BaTiO3 (P4mm), tetragonal perovskite structure, in shear on (010) along [101], other stresses relaxed by r²SCAN (remark: in r2SCAN the structure is unstable, or nearly so, even before it's strained) -> volume change (at 1.4% shear strain) 0.4 %
clean Pt(111), ordered monolayer of the phosphonic acid C6H7O3P (R-PO(OH)2 → RPO3H* + ½ H2, R = phenyl), coverage 5 molecules nm⁻², 2 per surface cell by BEEF-vdW on rev-vdW-DF2 geometries (remark: not checked against measurements; includes a rearrangement of the surface) -> reaction energy per molecule (from the uncoated surface and the gas, negative if favourable) -0.40 eV